## CsK<sub>3</sub>N<sub>8</sub>V<sub>4</sub> (P-4m2, #115)
hybrid DFT (HSE06) results
remark: doubtful: the cell and its end members may not have kept one structure
energy of mixing from CsVN2 and KVN2 in the Fd-3m structure: -1.805 meV/atom